Calculated properties

According to ωB97X-D3(BJ), gaseous TiH(iPr)3⁻ (doublet, anion of: hydridotriisopropyltitanium) has a Ti Hirshfeld charge of 0.30 e, a Hirshfeld atomic charge of the terminal H on the Ti centre of -0.26 e, a least positive Hirshfeld charge on one isopropyl ligand of -0.36 e, a most positive Hirshfeld charge on one isopropyl ligand of -0.34 e, a Hirshfeld spin population on the Ti atom of 0.92 and an unpaired spin population on the terminal H of the central Ti from Hirshfeld analysis of 0.01.
According to PBEsol, the band of the antisymmetric deformation of CH3 bonded to Si (mixed with the umbrella of CH3 bonded to N; 6 modes per cell) at the reacting site after the step SiMe3(NMe2) → SiMe3* + NMe2* on Ga2O3(010) (β phase, clean surface) (1.4 nm² cell) (remark: not checked against measurements; the product may have lower forms; rough, from few k-points) has a sum of the two in-plane components of the infrared intensity per cell of 26 km/mol.
At the r2SCAN level, Nb-site Au (AuNb) in niobium disilicide [P6222] (rich limits set by the pure elements or spontaneous vacancies, ignoring other compounds) (remark: not checked against measurements) shows an Au impurity formation energy in the Nb-rich limit, referenced to bulk Au of 3.82 eV and an Au impurity formation energy in the Si-rich limit, referenced to bulk Au of 2.21 eV.
At the DD-PBE0 on r2SCAN geometries level, interstitial Mn in amorphous HfSiO4 (mean over cells' lowest sites) (remark: not checked against measurements; a learned potential made the glass) shows a trap level Et − Ev (3+/2+) of 1.72 eV and a trap level Et − Ev (2+/0) of 5.14 eV.
At the HSE06 level, B-site Hf (HfB) in c-boron arsenide (charge -1, Hf relaxed off the site, like an interstitial beside a vacancy) (remark: rough, as its electronic state depends on the k-points) shows a d(Hf–As) for the 5th–6th nearest As atoms among those neighbouring Hf or its original site of 2.65 Å and an interatomic distance between Hf and the 7th nearest of the arsenic atoms neighboring it or its starting position of 3.91 Å.
According to r2SCAN+rVV10, the removal of one surface atom as AlF3(g) on AlN(0001) slab with F at three per four uppermost Al atoms, after 2.0 N per nm² were each swapped for 3 F (1.00 nm² cell) (remark: not checked against measurements; a rebuilt layer, which a real surface needn't reach; an upper bound; the polar slab has an unscreened field) has a lowest-energy removal cost among the sites examined, any ligands taken off the surface of 3.92 eV.
According to r2SCAN, a defect pair of Ga-site Fe and Be at an interstitial site (Fe_Ga–Be_i) in gallium(III) nitride (charge 0, Cs symmetry, local vibrational mode: the 2nd highest of 4 found about its light atoms) (remark: may lie within the host's longitudinal optical band) has a mode kinetic energy fraction on the defect Be of 0.43, a normalized kinetic energy distribution (KED) weight in the mode for a neighboring N atom 1.62 Å away from the defect's Be of 0.20, a normalized kinetic energy distribution (KED) weight in the mode for a neighboring N atom 1.60 Å away from the defect's Be of 0.14 and an angle of the mode eigenvector to the crystallographic c axis at the defect's beryllium atom of 61 deg.
According to HSE06, O interstitial in amorphous In-Ga-O (In:Ga = 1:5) (at a site where it rests at charge 0 as a peroxide ion, with O bonded to Ga at 1.87 Å, Ga at 2.12 Å, and O bonded to Ga at 1.89 Å, Fermi level at the conduction band minimum, against ½O2) (remark: a learned potential made the glass; not checked against measurements, and a related check on crystals missed; one site in one model; includes a lasting rearrangement of the glass) has an E_f (q = -2) of -1.90 eV.
At the r2SCAN with HSE06 band edges level, H on As's site in InAl3As4 [P-43m] (an ordered alloy, with the pure elements as reservoirs) (remark: not checked against measurements) shows an energy of defect formation with the Fermi level at the gap centre of 3.27 eV and an equilibrium charge state for a mid-gap Fermi level of 0.00 e.
According to PBEsol ΔSCF on r2SCAN+rVV10 geometries, an N atom (in C7H11HfN; bonded to 2 C and Hf, and to Zr of the surface) of the adsorbed product of the step O-H* + O-Hf(C5H5)(NMe2)2* → (O)2Hf(C5H5)(NMe2)* + HNMe2 (earlier: HfCp(NMe2)3 binds at O-H and loses NMe2 as HNMe2) on ZrO2(001) (monoclinic, hydroxylated, bridging OH at 7.5 nm⁻²) (coverage 0.93 per nm²) (remark: its lab check passed, but had no case like this; the product may have lower forms) has a binding energy Eb of the nitrogen 1s level with respect to the vacuum level of the surface without adsorbates (calibrated to one measured line) of 402.98 eV.
At the r2SCAN on HSE06 geometries level, a defect pair of Au on a lattice site and vanadium at an interstitial site in silicon (charge 0, spin 1, about C3v symmetry, nucleus: Si with 3 Si at 2.34 to 2.41 Å, 1 Au at 2.44 Å and 1 V at 2.74 Å, 2.74 Å from the atom with the most spin, mean of 3 alike) shows a Voronoi spin population of the atom of -0.037 electrons.
At the HSE06 on r2SCAN geometries level, a Zn atom (bonded to 4 O; to 5 O without the defect; 2.56 Å from the defect) at an O vacancy with one H 2.2 Å away (charge -1; as H on metal; the missing O was bonded to 1 Ga and 2 Zn; the metals nearest to the vacant site are In at 1.6 Å, In at 1.8 Å, Ga at 2.5 Å, Zn at 2.6 Å and Zn at 3.2 Å) in amorphous phase of In-Ga-Zn-O with 2:1:3 cation stoichiometry (remark: such values missed their lab check; a learned potential made the glass; the structure isn't a minimum in HSE06; metals trap two of the electrons, and in HSE06 such forms are almost never as stable as charge +1; includes a lasting rearrangement of the glass) shows a ⁶⁷Zn quadrupole coupling constant (C_Q) of 10.9 MHz.